At the r2SCAN+rVV10 level, Co2Pt3Cu7 in Cmmm shows an electronic density of states near the Fermi level (within about 0.4 eV) of 0.506 states/eV per atom, a near-EF spin polarization of -37.33 % and a largest atomic spin magnetic moment of 2.111 μ_B.